First-principles data

r2SCAN on HSE06 geometries gives arsenic at the nitrogen position next to arsenic at the nitrogen position in hexagonal GaN (charge +1, spin 1/2, about Cs symmetry, nucleus: Ga with 2 N at 1.87 Å and 2 As at 2.29 Å, 2.29 Å from the atom with the most spin) a nuclear quadrupole coupling constant (NQCC) of gallium-69 of -38.4 MHz and a net unpaired spin inside the atomic Voronoi polyhedron of 0.057 electrons.